Formula, Symmetry, Functional, Shear modulus (Hill average) [GPa], Young's modulus (Hill average) [GPa], Elastic constant C11 [GPa], Elastic constant C12 [GPa], Elastic constant C13 [GPa], Elastic constant C33 [GPa]
Mn₂HgS₃, P3m1, MACE-MPA-0 (machine-learned potential), 11.29, 30.79, 63.04, 33.13, 24.14, 53.93